Calculated properties

[DD-PBE0 on HSE06 geometries] o-HfO2 [Pca21, No. 29], N_O-N_O complex, charge -1, spin 1/2, on the O site with 3 Hf at a mean 2.10 Å and the O site with 4 Hf at a mean 2.18 Å, about C1 symmetry, nucleus: Hf with 2 N at 2.10 to 2.15 Å and 5 O at 2.12 to 2.21 Å, 2.1 Å from the atom with the most spin (remark: this charge is never the stable one; the electron may be partly the host's own; the isotropic part lacks core polarization): Hf-177 isotropic HFCC = -29.0 MHz, ¹⁷⁷Hf anisotropic hyperfine parameter b (A∥ = a + 2b) = -0.36 MHz
[binary-encounter-Bethe (BEB) theory on G0W0 levels//ωB97X-D3(BJ)] gaseous Sb2, name: diantimony (remark: not checked against measurements): total ionisation cross section σ_ion for 10 eV electrons = 1.23 Å², total ionisation cross section σ_ion for 12 eV electrons = 3.11 Å², total ionisation cross section σ_ion for 15 eV electrons = 5.39 Å², total ionisation cross section σ_ion for 20 eV electrons = 8.13 Å², total ionisation cross section σ_ion for 30 eV electrons = 10.7 Å², total ionisation cross section σ_ion for 50 eV electrons = 11.3 Å²
[LAK ΔSCF on r2SCAN geometries] amorphous In-Ga-Zn oxide (In:Ga:Zn = 2:3:1), O atom (neighbours Ga at 1.82 Å (which has 4 O), Ga at 1.86 Å (4 O), Ga at 2.03 Å (4 O); 2.49 Å from the defect) at an O vacancy holding two H (charge 0; as two H on metals; the missing O was bonded to 1 In, 2 Ga and 1 Zn; nearest metals Ga at 2.0 Å, Ga at 2.2 Å, In at 2.3 Å, Zn at 2.8 Å and Ga at 3.4 Å) (remark: not checked against measurements; a learned potential made the glass): EB(O 1s) − ⟨EB(O 1s, defect-free film)⟩ = 0.33 eV
[PBEsol + Landauer transport] MnP-type NiSi (101) twin boundary with Mo in place of Si, number of solute atoms per unit GB area = 0.99 nm⁻² (remark: the same calculation in r2SCAN missed its lab check on pure metals' clean boundaries; a lower structure may exist; may not be converged): additional specific resistance due to the solute = 0.25 fΩ m², Sharvin-corrected specific resistance = 1.85 fΩ m², mean reflection coefficient for electrons = 53.9 %, Landauer–Büttiker conductance per unit area = 0.2910 ×10¹⁵ S/m²
[PBE0-D3(BJ)/SMD//B3LYP-D4] Ge(SiH3)(OH)2-SiH3 + H2O2 reaction in water (Ge–Si bond oxidation, cluster model of SiGe), multistep oxidation pathway, [etchant] = 1 M, without additional explicit water (remark: this method missed its lab check): Gibbs free energy of the reactant complex relative to the separated reactants at 25 °C = 18.7 kJ mol⁻¹, Gibbs free energy of the first transition state (Ge-O bond formation and H transfer) relative to the separated reactants at 25 °C = 111.4 kJ mol⁻¹, G(first intermediate, adduct) − G(separated reactants) at 25 °C = 91.5 kJ mol⁻¹, Gibbs energy of the second transition state relative to the separated reactants (Si-O forms and Ge-O breaks, 25 °C) = 111.2 kJ/mol, ΔG_rel of the 2nd intermediate vs. free reactants (uncleaved bond), 25 °C = 94.0 kJ mol⁻¹, Gibbs free energy of TS3 (Ge-Si bond cleavage) relative to the separated reactants at 25 °C = 103.8 kJ mol⁻¹
[DD-RSH-CAM] Pb2ZrTiO6 [R3m, No. 160], Fe_Pb, Wyckoff 3a site, 9-fold coordinated by O, mean neighbour distance 2.77 Å (remark: a lower state may be missing; this method missed its lab check on levels): zero-phonon line for electron capture in charge state +1 = 2.43 eV, reorganization energy for electron capture by the q = +1 defect = 0.88 eV, mean energy of the phonons coupled to electron capture by a center of charge +1 = 70 meV, lower limit on the Huang–Rhys factor for electron capture by a center of charge +1 = 12.5, classical electron capture barrier ΔEb (initial charge +1) = 0.68 eV, PL band maximum ħω_max for radiative capture of a CBM electron in charge state +1 = 1.55 eV
[HSE06-D3(BJ)//r2SCAN+rVV10 with a ωB97M-V cluster correction] Si0.5Ge0.5(100)(2×1) with two H per dimer (one on each atom), etch step (*Ge)2(*SiH)Ge• + ClF3(g) → (*Ge)2(*SiH)GeF + ClF2(g) (the dangling bond taking F from ClF3), supercell cross-section 1.22 nm² (remark: r2SCAN+rVV10 missed its lab check on barriers; a structure isn't fully relaxed; no saddle was found; one random arrangement of the alloy; other bonds change too; semilocal DFT tends to lower or remove radicals' barriers): overall energy barrier (largest increase from any state to a subsequent one, including desorption) = 2.80 eV
[r2SCAN meta-GGA] amorphous In-Zn-O with In:Zn = 2:1, O atom (bonded to 2 In and 1 Zn; 2.90 Å from the defect) at interstitial H (charge -1; as a hydroxyl; nearest metals In at 2.4 Å, In at 2.5 Å, Zn at 2.6 Å, In at 2.7 Å and In at 2.8 Å) (remark: such values missed their lab check; a learned potential made the glass; it may ionize in a larger cell; metals trap two of the electrons, and in HSE06 such forms are almost never as stable as charge +1; includes a lasting rearrangement of the glass): ¹⁷O NMR quadrupolar coupling parameter C_Q = 4.47 MHz, EFG asymmetry parameter η = 0.78
[r2SCAN+rVV10] (0001) face of beta-Si3N4 carrying 6.0 NH2 sites and 6.0 NH sites per nm², gain peak (mostly the antisymmetric deformation of CH3 bonded to Si) in the infrared difference spectrum (after less before, reacting groups only, field normal to the surface, 20 cm-1 line width) of the step N-H* + SiMe3Cl → N-SiMe3* + HCl, supercell cross-section 1.5 nm² (remark: such values missed their lab check in r2SCAN+rVV10; the product may have lower forms): harm. freq. = 1461 1/cm
[r2SCAN ΔSCF] 4H-SiC [P63mc, No. 186], F_i-S_C complex, 4H polytype, charge -1, on the C site with 4 Si at 1.88 to 1.90 Å, atom: Si with 3 C at 1.85 to 1.86 Å, 1 S at 2.30 Å and 3 Si at 2.53 to 2.55 Å, 2.3 Å from the defect (remark: such values missed their lab check; the frozen core may make Si's shifts 10 to 20% too large): Si 2p BE shift referenced to the same crystallographic site in the pristine host = -1.20 eV, Si 2p core-level binding energy shift relative to the average over Si sites in the perfect crystal = -1.22 eV, Si 2p BE shift due to initial-state effects, relative to the same lattice site in the pristine bulk = -0.72 eV, final-state relaxation contribution to the Si 2p BE shift from the perfect-lattice value at the same site = -0.48 eV
[transition-state theory on RPBE//r2SCAN+rVV10] amorphous SiO2 with 4.1 F per nm², etch step (*O)SiF3 + Cl(g) → *O• + SiClF3(g) (Cl• breaking the last Si-O back bond, from the Si side; once the site has reacted with 1 HF), at a site where one Si atom starts bonded to F at 1.56, F at 1.56, F at 1.57, O at 1.60 Å, 1.45 nm² cell (remark: r2SCAN+rVV10 missed its lab check on barriers; one patch of a glass that a learned potential made; one site of one small amorphous model; semilocal DFT tends to lower or remove radicals' barriers; the surface is metastable, as it has a lower form; without the halogen atom's spin-orbit coupling): log10 of the pseudo-first-order rate constant in s⁻¹ per free site, from the gas at 1 Torr and 25 °C = -12.7, log10 of the pseudo-first-order rate constant in s⁻¹ per free site, from the gas at 1 Torr and 250 °C = -5.6, log10 of the pseudo-first-order rate constant in s⁻¹ per free site, from the gas at 1 Torr and 600 °C = -1.7
[harmonic transition-state theory on optB88-vdW//rev-vdW-DF2] reaction Ir(EtCp)(CO)2* → Ir(EtCp)(CO)* + CO* on Ir(111) (remark: the same calculation in rev-vdW-DF2 missed its lab check on barriers; an adsorbate's ring lies on the surface, and has nearly left its metal): log10 kf(200 °C) in s⁻¹ = 11.0, log10 kf(300 °C) in s⁻¹ = 11.3, log10 kf(400 °C) in s⁻¹ = 11.6
[RPBE] ZrC [Fm-3m, No. 225], under uniaxial tension along [100], all other stress components relaxed (remark: the same calculation in r2SCAN missed its lab check; in r2SCAN an instability sets in before the peak): theoretical tensile strength, taken at the first true-stress peak = 27.7 GPa
[PBEsol + non-self-consistent spin-orbit coupling on rescaled r2SCAN geometries] Pt2Si [I4/mmm, No. 139], freestanding nanowire (growth direction [110], diameter 0.65 nm), wire stoichiometry Pt8Si4, 12 atoms in the 1D unit cell (remark: partly reconstructed from the ideal cut): density of states at the Fermi level = 0.337 states/(eV atom)
[r2SCAN with HSE06 band edges] Al7BN8 [Cm, No. 8], Fe_Al, ordered alloy, Wyckoff 4b, NN: 4 N, d_avg = 1.90 Å, Δμi = 0 vs. pure elements (remark: not checked against measurements): ΔHf (EF = E_VBM + Eg/2) = 3.47 eV, defect charge state q (EF at midgap) = 0.00 e
[HSE06 hybrid DFT] cuprite (Cu2O), N_O-N_O complex, minimum-energy configuration at every charge state (remark: the spin is unsure; the supercell may bias an open shell's anisotropy; not checked against measurements): ΔEf (q = 0) at a hydrostatic volume change ΔV/V0 = -1.5% = -37 meV, ΔEf (q = 0) at a hydrostatic volume change ΔV/V0 = +1.5% = 36 meV, change in defect formation energy at -2% biaxial strain in the (001) plane, most favorable orientation, charge state 0 = -83 meV, change in defect formation energy at +2% biaxial strain in the (001) plane, most favorable orientation, charge state 0 = -27 meV, change in defect formation energy at -1% strain under uniaxial stress along [110] for charge state 0, most favorable orientation = -14 meV, change in defect formation energy at +1% strain under uniaxial stress along [110] for charge state 0, most favorable orientation = -7 meV
[PBEsol on r2SCAN geometries] additional vanadium atom in the amorphous Ru50Zr50 matrix, initially placed in the largest voids and relaxed, averaged over sites (remark: not checked against measurements; a learned potential made the glass): solution energy with bulk vanadium as the reference state = 0.19 eV
[RPBE ΔSCF on r2SCAN+rVV10 geometries] clean RuAl(110), Cl atom (in Cl3Nb; bonded to Nb; Cl-Nb 2.31 Å) of reacted NbCl5 (split into Cl3Nb (on Al and Ru) and 2 × Cl (on Al and Ru)), coverage 1.00 × 10¹⁴ cm⁻² (remark: not checked against measurements; other products may be lower): ΔEB(Cl 2p3/2) + Φ(adsorbate-free surface), relative to the average over 5 Cl bonded to Nb in gaseous NbCl5 = -2.80 eV
[rev-vdW-DF2 on r2SCAN+rVV10 geometries] a-Hf2Si2O5N2, one N2 molecule, min.-energy site, 1 cell, d(center–nearest atom) = 2.57 Å in pristine glass, min. contact d(N···O) = 2.50 Å (remark: not checked against measurements; a learned potential made the glass): insertion energy (from the gas phase, negative when bound) = 0.99 eV
[DD-r2SCAN] beta-Ga2O3 [C2/m], Ca on Ga's site next to a vacancy of Ga, on the Ga site with 4 O neighbours at a mean 1.84 Å and the Ga site with 6 O neighbours at a mean 2.00 Å, net spin 2 μB at charge +2 and 1 μB at charge +1, in a metastable form at charge +2 and +1 (remark: one charge is never the lowest (negative U); the same atoms are lower as another defect; may be a broken-symmetry spin state): total mass-weighted distortion ΔQ (+2/+1) = 2.53 amu^½ Å, maximum atomic displacement between charge states +2 and +1 = 0.23 angstrom
[DFT (PBEsol)] AlN(10-10), with one OH on each top Al and one H on each top N, band of the O-H stretch of hydrogen-bonded OH bonded to Al and Hf (one mode per cell) at the reacting site after the step O-H* + Hf(NMe2)4 → O-Hf(NMe2)3* + HNMe2, 0.9 nm² cell (remark: the product may have lower forms): mean bond distance of the stretching bonds = 0.992 angstrom
[DD-PBE0 on HSE06 geometries] GaP, H_i-Te_P complex, charge +1, spin 1/2, about Cs symmetry, nucleus: P with 1 H at 1.50 Å and 4 Ga at 2.36 to 2.62 Å, 2.62 Å from the atom with the most spin (remark: this charge is never the stable one): site spin magnetisation (Voronoi-cell integration) = 0.092 electrons
[ωB97M-V/SMD//B3LYP-D4] the aqueous cleavage of the Si-O bond of Si(OH)3-OSi(NH2)3 (a cluster model of silicon oxynitride) by water, 3 further explicit waters, in pure water, an alternative to the lowest path found, associative path (remark: this method missed its lab check): Δ‡G at 25 °C (greatest increase from the reactants or any preceding local minimum) = 81.2 kJ mol⁻¹
[PBEsol ΔSCF on HSE06 geometries] amorphous ZrO2/amorphous SiO2 heterostructure, O atom (bonded to 1 Si at 1.61 Å and 1 Zr at 1.94 Å with an angle of 136°; 2.8 Å from the defect's centre; 0.4 Å into the amorphous SiO2 from the interface) at an O vacancy (charge 0; 0.3 Å into the amorphous ZrO2 from the interface) in a stack (remark: atoms' shifts narrowly missed their lab check; one small model of the interface; includes this model's interface dipole): oxygen 1s binding energy minus its average over the interior of the amorphous ZrO2 lacking the defect = 0.15 eV, O 1s initial-state shift with respect to the average binding energy in the interior of the amorphous ZrO2 without the defect = -0.56 eV, O 1s CLS, screening part (ref. mean line inside defect-free a-ZrO2) = 0.71 eV
[optB86b-vdW] 4-layer GaSe stack in AbbA BccB CaaC BccB stacking order, atomic planes listed from the bottom, A/B/C for anions and a/b/c for cations (remark: not checked against measurements; sensitive to the choice of valence shells): interlayer binding energy per interface = 18.74 meV/Å²
[r2SCAN+rVV10] wurtzite Al0.75Sc0.25N with Hf on 4.17% of the cation sites and C on 4.17% of the anion sites, stress-free, one quasi-random Al34Sc12Hf2C2N46 cell, uniform polarization reversal through the layered hexagonal structure (remark: not checked against measurements): polarisation switching barrier = 105.8 meV per formula unit, relative energy of the reversed state (initial state = 0, dopants not redistributed) = 1.7 meV per formula unit, ferroelectric polarization Ps along c, half of the total reversal 2P_s = 110.2 μC/cm²
[r2SCAN+rVV10] bare amorphous Al2O3 substrate, O atom (bonded to C, and to Al of the surface) of intact adsorbed acetic acid, coverage 0.90 × 10¹⁴ cm⁻² (remark: one small patch, and a learned potential made the glass; at best metastable, as a reacted form is lower): internuclear distance of the oxygen-carbon bond = 1.26 angstrom, oxygen–aluminum bond distance to the surface = 1.89 angstrom, vertical position with respect to the top non-H surface atom prior to adsorption = 0.2 angstrom
[r2SCAN with semicore states] amorphous InGaZnO4 (cooled at 3 K/ps), defect-free (remark: such values missed their lab check; a learned potential made the glass): maximum mean magnitude of the ⁶⁷Zn nuclear quadrupole coupling constant C_Q over 8 quenched samples = 25.0 MHz, 1σ configurational spread of the mean ⁶⁷Zn quadrupole coupling magnitude C_Q among 8 quenched configurations = 1.1 MHz, mean size of the quadrupole coupling C_Q of ⁷¹Ga, mean over 8 quenched samples = 17.3 MHz, gallium-71 mean absolute C_Q (min of 8 quenched samples) = 15.9 MHz, average magnitude of the ⁷¹Ga quadrupole coupling constant C_Q, maximum of 8 quenched samples = 19.1 MHz, 1σ of the mean absolute ⁷¹Ga C_Q over 8 quenched samples = 1.0 MHz
[transition-state theory with Eckart tunneling on ωB97M-V//ωB97X-D3(BJ)] homogeneous gas reaction in which Rh(CH2CHCH2)(CO)2 oxidatively adds SiH4 to afford RhH(CH2CHCH2)(SiH3)(CO)2 (remark: this method missed its lab check on rates; a lower saddle may exist; part of the path wasn't followed, so the barrier may be higher; may be far slower at low pressure): log₁₀ reaction probability per collision (100 °C, high-pressure limit) = -5.8, log₁₀ reaction probability per collision (200 °C, high-pressure limit) = -5.5, log₁₀ reaction probability per collision (300 °C, high-pressure limit) = -5.3, log₁₀ reaction probability per collision (400 °C, high-pressure limit) = -5.1
[HSE06 on r2SCAN geometries] amorphous In-Ga-Zn-O (In:Ga:Zn = 2:1:3), O atom (bonded to 2 In, 1 Ga and 2 Zn at 1.89 to 2.50 Å), undefected host, quenched structure no. 5 (remark: such values missed their lab check; a learned potential made the glass): ¹⁷O NMR quadrupolar coupling parameter C_Q = 0.99 MHz
[HSE06 on r2SCAN geometries] interstitial Y atom in hydrogenated amorphous silicon containing 10 at.% hydrogen, total cell charge 0, mean over cells of the lowest-energy site (remark: not checked against measurements; a learned potential made the glass; charge or spin leaves the guest in some cells; an electronic state is unsure; the glass settled further in some cells): solution energy (atomic Y reference) = -4.97 eV
[r2SCAN-D4/SMD//B3LYP-D4] reaction SiH(SiH3)2-SiH3 + OH⁻ (Si-Si cleavage, aqueous, Si cluster model), 1 explicit waters beyond the reactants, c(etchant) = 1 mol/L, associative (remark: this method missed its lab check; the change with temperature is unreliable; with so few waters the barrier may be far off): log10(k_Eyring/s⁻¹) per bond at 80 °C with 1 mol/L etchant = 6.6